DFT results

formula & space group & case & functional & remark & result \\
\hline
beta-SiC & - & substitutional platinum impurity at the silicon site, 3C polytype, charge 0, spin 1, about Cs symmetry, nucleus: Si with 4 C at 1.84 to 1.88 Å, 3.13 Å from the atom with the most spin & PBEsol on HSE06 geometries & the ground state is unsure & Voronoi atomic spin population ρ 0.027 electrons \\
alpha-Al₂O₃ & - & complex formed by a missing aluminum atom and a substitutional hafnium impurity at the aluminum site, charge 0, spin 1, about C1 symmetry, nucleus: Hf with 6 O at 1.90 to 2.25 Å, part of the defect, 3.48 Å from the atom with the most spin & DD-PBE0 on HSE06 geometries & - & Voronoi atomic spin population ρ -0.001 electrons \\
hafnium zirconium oxide HfZrO₄ & Pc & complex formed by a native oxygen interstitial and a substitutional tantalum impurity at the hafnium site, polar orthorhombic phase, Hf and Zr in alternate (001) planes, charge -2, spin 1/2, about C1 symmetry, nucleus: Zr with 7 O at 2.03 to 2.30 Å, 3.42 Å from the atom with the most spin & r2SCAN on HSE06 geometries & - & Voronoi atomic spin population ρ 0.012 electrons \\
cubic Y2O3 & Ia-3 & Ge on Y's site next to Zr on Y's site, charge +1, spin 1/2, on the Y site with 6 O at a mean 2.28 Å and the Y site with 6 O at a mean 2.28 Å, about C1 symmetry, nucleus: O with 1 Zr at 2.00 Å and 2 Y at 2.21 to 2.30 Å, 3.04 Å from the atom with the most spin & r2SCAN on HSE06 geometries & this charge is never the stable one & Voronoi atomic spin population ρ 0.053 electrons \\
wurtzite GaN & P6₃mc & complex formed by a substitutional tin impurity at the gallium site and a substitutional manganese impurity at the gallium site, charge +1, spin 2, about C1 symmetry, nucleus: Mn with 4 N at 1.94 to 2.06 Å, part of the defect and with the most spin & r2SCAN on HSE06 geometries & - & Voronoi atomic spin population ρ 3.717 electrons \\
m-HfO₂ & - & complex formed by a missing oxygen atom and a substitutional niobium impurity at the hafnium site, charge +2, spin 1/2, on the O site with 3 Hf at a mean 2.08 Å, about C1 symmetry, nucleus: Hf with 7 O at 2.04 to 2.30 Å, 3.48 Å from the atom with the most spin & DD-PBE0 on HSE06 geometries & - & Voronoi atomic spin population ρ 0.005 electrons \\
rutile SnO₂ & - & complex formed by a substitutional indium impurity at the tin site and a substitutional gallium impurity at the tin site, charge -1, spin 1/2, about Cs symmetry, nucleus: Sn with 6 O at 2.01 to 2.16 Å, 2.16 Å from the atom with the most spin & r2SCAN on HSE06 geometries & - & Voronoi atomic spin population ρ -0.007 electrons \\
zircon-type ZrSiO₄ & - & complex formed by interstitial hydrogen and interstitial hydrogen, charge +1, spin 1/2, about C1 symmetry, nucleus: Si with 4 O at 1.60 to 1.69 Å, 3.87 Å from the atom with the most spin & HSE & this charge is never the stable one & Voronoi atomic spin population ρ 0.001 electrons; local s-channel spin population (PAW-sphere projection) 0.001 electrons; Np↑ − Np↓ in the atom's PAW sphere 0.001 electrons \\